Calculated properties

HSE06 gives the Si_Ge defect in tetragonal Sr3GeO5 in I4/mcm (1 in 4) an energy of substitution of -3.90 eV.

r²SCAN gives the Li_In defect in w-indium mononitride (1 in 18) an energy of substitution of 2.97 eV.

vdW-DF3-opt2 predicts that the Au_In defect in zinc-blende indium monoarsenide (1 in 16) (remark: doubtful) has an energy of substitution of 1.27 eV.

r2SCAN+SOC gives the Br_S defect (6-fold site) in monoclinic La3NOS2 in C2/m (1 in 8) (remark: doubtful: it includes the strain energy of another functional's geometry) an energy of substitution of 1.05 eV.

LDA gives the In_Mg defect in cubic GaCuLaMg in F-43m (1 in 8) (remark: doubtful: it includes the strain energy of another functional's geometry) an energy of substitution of -0.19 eV.

r²SCAN gives the K_Ba defect in tetragonal GaSrBa2 in P4/mmm (1 in 16) an energy of substitution of 0.82 eV.

PET-MAD-S 1.6 (machine-learned potential) predicts that the Bi_S defect in 2H-niobium(IV) sulfide (1 in 16) (remark: doubtful: it includes the strain energy of another functional's geometry) has an energy of substitution of 2.10 eV.

r²SCAN predicts that the Mn_Ir defect in rhombohedral Zn2IrSr in R3m (1 in 8) has an energy of substitution of 1.22 eV.

GGA-PBEsol gives the Sb_Al defect (site 1 of 2) in D022 niobium trialuminide (1 in 27) an energy of substitution of 1.92 eV.

optB88-vdW predicts that Pb substituting for Ge in Ti2TaGe in P4/mmm (1 in 8) (remark: doubtful: it includes the strain energy of another functional's geometry) has an energy of substitution of 1.92 eV.

GGA-PBEsol predicts that the Si_Al defect in hexagonal AlGaLa in P6_3/mmc (1 in 8) has an energy of substitution of -0.62 eV.

rVV10 predicts that the Cr_W defect in 2H-tungsten(IV) selenide in P6_3/mmc (1 in 8) has an energy of substitution of 0.34 eV.

GGA-PBEsol gives the Ni_Zn defect (next to 7 Ag, 2 Au and 3 Zn) in monoclinic Zn4Ag5Au2 in C2/m (1 in 12) an energy of substitution of 0.59 eV.

r2SCAN+D3(BJ) predicts that the S_Te defect (site 3 of 7) in monoclinic ZnCd7SeTe7 in Cm (1 in 21) (remark: doubtful: it includes the strain energy of another functional's geometry) has an energy of substitution of -0.55 eV.

HSE06 predicts that Ga substituting for Si in Pt3Si in Pnma (1 in 8) has an energy of substitution of 0.41 eV.

GGA-PBEsol gives the Re_Cu defect in L21 AlCu2Ti (1 in 16) an energy of substitution of 0.24 eV.

SG4 gives Ti substituting for Zr (site 1 of 2) in Hf3Zr4TaN8 in R-3m (1 in 8) an energy of substitution of 0.44 eV.

r2SCAN+rVV10+SOC gives the Cd_Ge defect (6-fold site) in rhombohedral Al6Ge5 in R-3c (1 in 20) (remark: doubtful: it includes the strain energy of another functional's geometry) an energy of substitution of 1.47 eV.

GGA-PBEsol predicts that the Ni_Nb defect (7-fold site) in tetragonal Nb5Se4 in I4/m (1 in 15) has an energy of substitution of 0.98 eV.

vdW-DF3-opt1 predicts that the Na_Ca defect in cubic Au4YCa3 in Im-3m (1 in 12) has an energy of substitution of 1.08 eV.

rMS-RPBEl predicts that the Hf_Nb defect in hexagonal Cu2Nb in P6/mmm (1 in 12) (remark: doubtful: it includes the strain energy of another functional's geometry) has an energy of substitution of -0.57 eV.

PET-OMat-S+D3(BJ) (machine-learned potential) gives the Se_I defect (site 3 of 6) in trigonal magnesium diiodide (MgI2) in P3m1 (1 in 24) an energy of substitution of 1.73 eV.

HSE06 predicts that Zn substituting for Al in Ca3Al2Si2 in C2/m (1 in 10) has an energy of substitution of 0.01 eV.

GGA-PBEsol gives Na at the Co position in D019 Co<sub>3</sub>Mo (1-in-18 replacement) an energy of substitution of 4.13 eV.

r²SCAN gives the Ge_Ga defect (10-fold site) in tetragonal Ga6Zn2Ba in P4/mmm (1 in 24) an energy of substitution of 0.45 eV.

MACE-MPA-0 (machine-learned potential) predicts that the Ir_Co defect (next to 8 Co, 2 Nb and 2 W) in orthorhombic Co9WNbTi in Amm2 (1 in 18) has an energy of substitution of -0.33 eV.

PET-OMat-S (machine-learned potential) gives Ir substituting for W in WP2 in C2/m (1 in 12) an energy of substitution of 0.96 eV.

GGA-PBEsol predicts that the Te_As defect (site 1 of 2) in monoclinic Ga4As3Bi in C2 (1 in 18) (remark: doubtful) has an energy of substitution of 0.31 eV.

r²SCAN gives O substituting for N (6-fold site) in Mg3MnN3 in Cmcm (1 in 12) an energy of substitution of -2.51 eV.

HSE06 gives Ti substituting for Zr (site 3 of 3) in Zr5Ru in P4/mmm (1 in 20) an energy of substitution of 0.24 eV.

WC predicts that the Na_Ca defect in tetragonal Ca2TeF2 in I4/mmm (1 in 10) has an energy of substitution of 2.18 eV.

SevenNet-0 (machine-learned potential) gives the Sn_Al defect in tetragonal Al2CuRh3 in P4/mmm (1 in 8) an energy of substitution of 1.33 eV.